Computed values

Compound; Symmetry; System; Functional; Formation enthalpy [eV/atom]
NaTiAs; P4/nmm; -; DFT-r2SCAN; -0.72
Mn2C; P-3m1; -; DFT-r2SCAN; 0.00
Sr2CaRhO6; P21/c; -; DFT-r2SCAN; -2.24
SbClF2; Ama2; -; r²SCAN+rVV10; -2.01
La2Ir8B7; P1; -; DFT-PBE; -0.52
LuPb3; Pmmn; -; DFT-r2SCAN; -0.19
CsAuAs; Cmce; -; DFT-r2SCAN; -0.60
NbSBr; Imm2; -; r²SCAN+rVV10; -1.26
LiAlF4; F-43m; -; DFT-HSE06; -3.47
Cs2VTe3; C2/m; -; r²SCAN+rVV10; -0.92
AuAlS2; P3221; -; r²SCAN+rVV10; -0.77
A15 Mo3Al; Pm-3n; -; DFT-PBE; -0.23
Heusler ErPd2Sn; -; -; DFT-r2SCAN; -0.92
PaPd2Sn; Fm-3m; -; DFT-r2SCAN; -0.62
NaSnN; P63mc; -; HSEsol; -0.12
RbLiZnS2; I-4m2; -; HSEsol; -1.27
K2SrMgSb2; Pmc21; -; HSEsol; -0.81
Sc2Ni2GeTe; P-4m2; -; DFT-r2SCAN; -0.88
ordered Mg0.75Cd0.25S; Pmn21; -; DFT-HSE06; -1.38
Ta2FeSi2; Immm; -; DFT-r2SCAN; -0.54
CsNbF6; Cmcm; -; DFT-PBE; -3.18
NbFeP; Pnma; -; DFT-r2SCAN; -0.79
LiMgIrO4; Imma; -; DFT-r2SCAN; -1.75
Sn2TaO2F5; C2/c; no spin; r²SCAN+rVV10; -2.70